With RPBE, we obtain for C diffusion along the Σ17 (410)[001] symmetric tilt grain boundary in fcc Cu (remark: the same calculation in r2SCAN missed its lab check) an energy of the segregated solute minus that at its most stable site in bulk Cu of -0.75 eV.